DFT results

| crystal | system | functional | remark | gallium-71 quadrupolar coupling C_Q [MHz] |
|---|---|---|---|---|
| a-InGaZnO4 at a low density of 5.53 g/cm³ | Ga atom (bonded to 4 O; 3.32 Å from the defect) at an O vacancy (charge +2; the missing O was bonded to 2 In and 2 Ga; nearest metals In at 2.3 Å, Ga at 2.5 Å, In at 2.6 Å, Ga at 3.0 Å and Ga at 3.3 Å) | HSE06 on r²SCAN geometries | such values missed their lab check; a learned potential made the glass | -21.7 |